AuCdAlTe3 (space group Cm)
functional: GAM
incompressibility: 25 GPa